Task: estimate the r²SCAN result for La$_{3}$NiPt (space group P2$_{1}$/m).
Answer: net magnetization 0.00 μB/atom

Task: estimate the r²SCAN result for BaSr$_{5}$O$_{6}$ (space group C2/m).
Answer: cell volume per atom 17.9 Å3/atom

Q: What does HSE06 give for ZrSnI$_{6}$ (space group P$\bar{3}$1c)?
A: The calculated E$_{g}$ is 2.12 eV.

Task: estimate the r²SCAN+rVV10 result for the (100) facet of Sc$_{2}$Ti$_{3}$Si$_{4}$ (space group P2$_{1}$/c).
Answer: work function φ 4.85 eV

Q: What does r²SCAN give for the (110) facet of FeNiPt$_{2}$ (space group P4/mmm)?
A: The surface energy is 2.32 J/m^2.

Task: estimate the r²SCAN result for Mg2Pt3In (space group Cmmm).
Answer: shear modulus G 70 GPa and Young's modulus E 183 GPa

Task: estimate the r²SCAN+rVV10 result for Ag$_{3}$Hg$_{2}$Ga$_{3}$Te$_{8}$ (space group P$\bar{4}$).
Answer: B$_{0}$ 48 GPa

Task: estimate the r²SCAN result for SrNb$_{31}$N$_{32}$ (space group Pm$\bar{3}$m).
Answer: ρ 8.15 g/cm3, energy above the lowest-energy combination of other phases 254 meV atom⁻¹, cohesive energy 6.61 eV per atom and DOS at E$_{F}$ 0.48 per eV per atom

Q: What does r²SCAN give for Ce$_{2}$ThB$_{6}$C$_{3}$ (space group R$\bar{3}$m)?
A: The net magnetization is 0.00 μB/atom.

Task: estimate the r²SCAN+rVV10 result for ZnTe (space group P6$_{4}$22).
Answer: shear modulus G 31 GPa and Young's modulus E 80 GPa
Measurements on ZnTe (F-43m) find a shear modulus of 23.5 GPa and a Young's modulus of 61.1 GPa.

Task: estimate the r²SCAN result for a neutral vacant Hf site ($\mathrm{Va_{Hf}}$) in Hf$_{2}$Ga$_{3}$Al (space group Cmmm) (Hf-rich growth conditions).
Answer: ΔE$_{f}$ 2.33 eV

Task: estimate the r²SCAN result for a neutral vacant O site ($\mathrm{Va_{O}}$) in BiMnVO$_{5}$ (space group P$\bar{1}$) (O-rich growth conditions).
Answer: ΔE$_{f}$ 3.78 eV

Task: estimate the r²SCAN result for SrAl$_{2}$As$_{2}$ (space group P6$_{3}$/mmc).
Answer: cell volume per atom 24.8 Å3/atom

Q: What does r²SCAN give for the (101) facet of La$_{17}$TiSn$_{6}$O$_{36}$ (space group P1)?
A: The surface energy is 0.74 J/m^2.

Task: estimate the r²SCAN result for Ti$_{3}$Tc$_{2}$In (space group P4/mmm).
Answer: ρ 7.75 g/cm3, energy above the lowest-energy combination of other phases -23 meV atom⁻¹, cohesive energy 5.35 eV per atom and DOS at E$_{F}$ 0.54 per eV per atom

Task: estimate the r²SCAN result for ZrReFe (space group Amm2).
Answer: net magnetization 0.00 μB/atom

Q: What does r²SCAN give for the (010) facet of HfWRe (space group Cmcm)?
A: The work function φ is 4.61 eV.

Task: estimate the r²SCAN result for the (331) facet of Li$_{2}$CuSn (space group Fm$\bar{3}$m).
Answer: surface energy 0.54 J/m^2

Task: estimate the r²SCAN+U result for the (01$\bar{1}$2) facet of Mn$_{3}$WO$_{6}$ (space group R$\bar{3}$) (on: cation).
Answer: adsorption energy ΔE$_{ads}$ of O bound to a surface metal or metalloid ion 0.88 eV

Task: estimate the r²SCAN+rVV10 result for Ag7Sn3 (space group C2/m).
Answer: elongation of the Wulff shape 1.01, flatness of the Wulff polyhedron 1.03, ⟨γ⟩_Wulff 0.849 J/m^2, formation energy at a particle size of 5 nm 0.179 eV per atom and sphericity Ψ of the equilibrium particle shape 0.92

Task: estimate the r²SCAN result for La$_{4}$C (space group Pm$\bar{3}$m).
Answer: maximum local moment m$_{max}$ 0.49 μB, magnetization 0.14 T and modulus of the electron spin polarization P(E$_{F}$) 10 %

Task: estimate the r²SCAN result for the (10-11) surface of Ca7Mg4VO12 (space group P3m1).
Answer: surface energy 0.80 J/m^2

Q: What does B3LYP give for Zn15GeO16 (space group Cm)?
A: The net magnetization is 0.00 μB/atom.

Task: estimate the r²SCAN+rVV10 result for CuGa$_{15}$Bi$_{8}$P$_{8}$ (space group C2).
Answer: B$_{0}$ 63 GPa

Task: estimate the r²SCAN result for Zr$_{5}$CuSb$_{3}$ (space group P6$_{3}$/mcm).
Answer: cell volume per atom 20.8 Å3/atom

Task: estimate the r²SCAN result for LiHf$_{3}$Rh$_{4}$ (space group P4/mmm).
Answer: ρ 12.25 g/cm3, energy above the lowest-energy combination of other phases 38 meV atom⁻¹, cohesive energy 6.14 eV per atom and DOS at E$_{F}$ 0.42 per eV per atom

Q: What does r²SCAN+rVV10 give for a neutral vacant Te site ($\mathrm{Va_{Te}}$) in In$_{2}$SnTe (space group I$\bar{4}$2d) (Te-rich growth conditions)?
A: The ΔE$_{f}$ is 2.64 eV.

Task: estimate the r²SCAN result for BaIn6 (space group I4/mmm) (slab: large) (remark: +0.73 eV and +0.83 eV on other faces).
Answer: difference in adsorption energies (H minus O) at the r²SCAN level -0.02 eV

Q: What does DD-RSH-CAM with spin-orbit coupling give for BaAg2Te2 (space group Pnma)?
A: The calculated lowest direct band-to-band transition energy minus band gap in DD-RSH-CAM is 0.00 eV.

Task: estimate the r²SCAN result for the (211) facet of Nb$_{6}$InBi (space group Pm$\bar{3}$) (remark: on (211), with the saddle 0.60 eV below the gas).
Answer: kinetic barrier to dissociative adsorption of H$_{2}$O gas with the r2SCAN meta-GGA 0.00 eV

Q: What does DD-r²SCANH give for thortveitite (Sc$_{2}$Si$_{2}$O$_{7}$)?
A: The calculated E$_{g}$ is 8.09 eV.

Q: What does r²SCAN give for the (102) facet of ZnIn$_{2}$SnN$_{4}$ (space group I$\bar{4}$2m)?
A: The E$_{vac}$ − E$_{VBM}$ is 5.15 eV.